* BaSrMg2Co2Ga4 (space group P4/mmm), 2 + 2 superlattice: r2SCAN meta-GGA atomic volume 21.0 Å^3/atom
* ZrNb$_{2}$N (space group P4/nmm, No. 129): DFT (PBEsol) DOS near E$_{F}$ (about ±0.4 eV) 0.780 states/eV per atom
* PbTlSeBr (space group R3m, No. 160): rev-vdW-DF2 (remark: doubtful) electron band mass 0.49 mₑ
* Cu$_{2}$SiGeAs$_{2}$S$_{2}$ (space group R3m, No. 160), periodic 2/2 multilayer: MACE-MPA-0 (machine-learned potential) atomic volume 20.0 Å^3/atom
* Y2CS (space group R3m): PET-OMat-S+D3(BJ) (machine-learned potential) B$_{0}$ 107 GPa
* Zr$_{8}$TeSe$_{2}$S (space group Cm, No. 8), periodic 1/1 multilayer: r2SCAN+SOC DOS near E$_{F}$ (about ±0.4 eV) 0.525 states/eV per atom
* V2Ru3Ge2 (space group R3m): TM (remark: doubtful: it includes the strain energy of another functional's geometry) ΔH$_{f}$ -0.40 eV/atom
* CoNiInSb (space group Pmn2$_{1}$, No. 31): DFT (PBEsol) atomic volume 16.6 Å^3/atom
* Ca$_{2}$Sn$_{2}$AsP (space group P4mm, No. 99): DFT (PBEsol) elastic tensor component C$_{33}$ 102.3 GPa, elastic tensor component C$_{44}$ 21.78 GPa, ν$_{VRH}$ 0.259, longitudinal acoustic velocity (polycrystalline average) 4.325 km s⁻¹, S-wave velocity of the polycrystalline material 2.465 km s⁻¹, Debye temperature derived from elastic moduli 276.7 K
* TaNbCo4 (space group Pmma), 2 + 2 superlattice: DFT (PBEsol) mean bond length at the Nb site for 16-fold coordination 2.783 angstrom
* SrCaAu$_{2}$Bi$_{2}$ (space group P3m1, No. 156), periodic 1/1 multilayer: DFT (PBEsol) atomic volume 26.8 Å^3/atom
* TaSbRh$_{6}$ (space group P4/mmm, No. 123), periodic 1/1 multilayer: SevenNet-0 (machine-learned potential) B$_{0}$ 245 GPa
* AuAg (space group R$\bar{3}$m, No. 166): MACE-MPA-0 (machine-learned potential) atomic volume 18.0 Å^3/atom
* TaNbB$_{3}$ (space group Amm2, No. 38), periodic 1/1 multilayer: DFT-LDA DOS near E$_{F}$ (about ±0.4 eV) 0.276 states/eV per atom
* Co$_{3}$Ni$_{3}$Cu$_{2}$ (space group Pmm2, No. 25), periodic 1/1 multilayer: DFT (PBEsol) magnetization M 0.81 μ_B/atom
* In$_{2}$Ga$_{2}$PN$_{2}$Sb (space group C2, No. 5), periodic 1/1 multilayer: MACE-MPA-0 (machine-learned potential) ΔH$_{f}$ -0.02 eV/atom